Compound & Symmetry & System & Functional & Remark & Result \\
\hline
NaAuF4 & I4/mcm & neutral Na interstitial, 24-atom cell & r²SCAN & doubtful: the moment doesn't fit the electron count, so bands are partly filled on this k-mesh & net spin magnetic moment per cell 0.665 μB; maximum local spin moment 0.162 μB \\
rock-salt ScP & Fm-3m & (001) surface, 8.0 Å film & GGA-PBE & - & ⟨dNN⟩ 2.612 Å; slab thickness between the outermost nuclei 5.444 Å; shortest interatomic distance 2.567 Å \\
CoNiSi2 & Pmc2_1 & - & PET-OMat-S (machine-learned potential) & - & volume per atom 11.9 Å^3/atom \\
MnS & R-3m & Fe substituting for Mn, 1 in 14 & LDA & - & net spin magnetic moment per cell 1 μB; maximum local spin moment 4.104 μB \\
Na6MnTe4 & P63mc & Sb substituting for Te (7-fold site), 6.25% Sb & WC & - & net spin magnetic moment per cell 19 μB; maximum local spin moment 4.453 μB \\
auric sulfide(010) surface & Fdd2 & 10.6 Å thick layer & PBE+D4 & - & E_vac − E_CBM 4.86 eV \\
Pt3SeS5 & - & freestanding sheet & HSE06 & doubtful & E_vac − E_CBM 4.40 eV \\
TiPS3 & R-3 & freestanding sheet, layer number N = 1 & PBE+D3(BJ) & - & E_form -0.75 eV/atom \\
Zr4CdAlC2 & P-6m2 & Sn_Al defect, biaxial ε∥ = -0.75% on (0001), doping level 1/4 & vdW-DF-cx & - & density of states within about 0.4 eV of the Fermi energy 0.516 states/eV per atom \\
Ti3CN2(10-10) surface & P-3m1 & 5.2 Å thick layer & SevenNet-0 (machine-learned potential) & - & specific surface energy 2.69 J/m^2 \\
boron antimonide & Fmm2 & freestanding sheet, layer number N = 1 & LDA & - & computed band gap 0.33 eV \\
Sc3InN4 & Pmmm & C_N defect (site 3 of 5), sublattice concentration 1/16 & r²SCAN & - & lattice parameter a 3.217 Å; b-axis lattice constant 4.584 Å; lattice parameter c 12.88 Å; average distance from the dopant site to its 6 nearest neighbors 2.312 Å; volume change per atom 0.723 % \\
benitoite-type BaTiSi3O9 & - & Li_i^0 defect, calculated in a cell of 28 atoms & r²SCAN & - & net spin magnetic moment per cell 1 μB; maximum local spin moment 0.823 μB \\
C15 HfZn2 & Fd-3m & Zr_Hf defect, sublattice concentration 1/8 & r²SCAN & - & energy of substitution -0.22 eV \\
Ga5P2As3 & Cm & (010) surface, 7.9 Å film & HSE06@PBE & - & E_vac − E_CBM 3.78 eV \\
Li4SrCaNb4O14 & Amm2 & - & HSE06@PBE & - & computed band gap 3.95 eV \\
InGaMgO4(11-20) surface & R3m & 5.1 Å thick layer & LDA & - & E_vac − E_CBM 4.62 eV \\
RuIr(001) surface & Pmmn & 14.2 Å thick layer & GGA-PBE & - & ⟨dNN⟩ 2.650 Å; slab thickness between the outermost nuclei 13.17 Å; shortest interatomic distance 2.616 Å \\
AgInSTe(11-20) surface & R3m & 4.0 Å thick layer & GGA-PBEsol & - & E_vac − E_CBM 3.35 eV \\
Pb3SnTi2O9 & P1 & - & HSEsol & - & computed maximum gap around the Fermi energy 3.555 eV; computed energy gap between occupied and unoccupied states 3.555 eV \\
Ga2AlAs3 & Imm2 & (010) surface, 6.1 Å film & PW91 & - & ionisation energy 5.17 eV \\
Cr2Tl & I4/mmm & - & GGA-PBEsol & - & volume per atom 14.6 Å^3/atom \\
WMoC2 & P-3m1 & In_Mo defect, dopant: In, 11.1% & GGA-PBE & - & density of states within about 0.4 eV of the Fermi energy 0.350 states/eV per atom \\
Al3BN4 & - & freestanding sheet & PBE+D3 & - & E_form -0.79 eV/atom \\